Within r2SCAN meta-GGA, MgRhIn4 in I4/mcm is found to have a V_zz(In) of -10.2 ×10²¹ V/m², an EFG asymmetry (In) of 0.79, an In quadrupolar coupling constant C_Q (absolute value) of 191 MHz and a highest zero-field quadrupole resonance frequency of the In nuclei of 30.1 MHz.
Within r2SCAN meta-GGA, orthorhombic LaPd2Cu3 in Cmmm is found to have a V_zz(La) of 9.12 ×10²¹ V/m², an EFG asymmetry (La) of 0.34, a La quadrupolar coupling constant C_Q (absolute value) of 45.4 MHz, a highest zero-field quadrupole resonance frequency of the La nuclei of 9.62 MHz, a V_zz(Pd) of -11.8 ×10²¹ V/m² and an EFG asymmetry (Pd) of 0.70.
Li3MnSbO6 in C2 was studied in r2SCAN+U, where its V_zz(Mn) equals -2.02 ×10²¹ V/m², its EFG asymmetry (Mn) equals 0.65, its Mn quadrupolar coupling constant C_Q (absolute value) equals 16.1 MHz, its highest zero-field quadrupole resonance frequency of the Mn nuclei equals 4.52 MHz, its V_zz(Sb) equals 5.27 ×10²¹ V/m² and its EFG asymmetry (Sb) equals 0.03.
orthorhombic NbPdCu2 in Pmmn was studied in r2SCAN meta-GGA, where its V_zz(Nb) equals 3.95 ×10²¹ V/m², its EFG asymmetry (Nb) equals 0.62, its Nb quadrupolar coupling constant C_Q (absolute value) equals 30.5 MHz, its highest zero-field quadrupole resonance frequency of the Nb nuclei equals 4.93 MHz, its V_zz(Pd) equals 4.23 ×10²¹ V/m² and its EFG asymmetry (Pd) equals 0.37.